Computed values

r²SCAN predicts that CdHgS2 [#122] (+1.5% biaxial strain in the (100) plane, other dimensions held) has a ΔE vs. the undeformed cell of 4.352 meV per atom and a mean in-plane stress σ∥ (positive = tensile) of 1.751 GPa. PET-OMat-S (machine-learned potential) gives BiSeO [#139] (+1% uniaxial strain along [001]) a ΔE vs. the undeformed cell of 0.596 meV per atom and a tension-positive uniaxial stress of 0.889 GPa. DFT-LDA gives SiP [#164] (+1% biaxial strain in the (0001) plane) a ΔE vs. the undeformed cell of 1.674 meV per atom and a mean in-plane stress σ∥ (positive = tensile) of 1.564 GPa. rigid-ion Morse (force field) gives high-temperature hexagonal BaAl2O4 (+1.5% uniaxial strain along [1-100]) a ΔE vs. the undeformed cell of 0.690 meV per atom and a tension-positive uniaxial stress of 0.986 GPa. PET-OMat-S (machine-learned potential) gives A15 W (+0.75% biaxial strain in the (001) plane) a ΔE vs. the undeformed cell of 3.559 meV per atom and a mean in-plane stress σ∥ (positive = tensile) of 4.612 GPa. r²SCAN+D3(BJ) gives fluorite-type SrCl2 [Fm-3m] (-2.4% uniaxial strain along [110], other dimensions held) a ΔE vs. the undeformed cell of 3.078 meV per atom and a tension-positive uniaxial stress of -1.491 GPa. GGA-PBEsol predicts that wurtzite ZnTe [#186] (+2.4% biaxial strain in the (0001) plane, other dimensions held) has a ΔE vs. the undeformed cell of 9.824 meV per atom and a mean in-plane stress σ∥ (positive = tensile) of 2.636 GPa. r²SCAN predicts that AlBN2 [#115] (+1% biaxial strain in the (001) plane) has a ΔE vs. the undeformed cell of 2.392 meV per atom and a mean in-plane stress σ∥ (positive = tensile) of 5.176 GPa.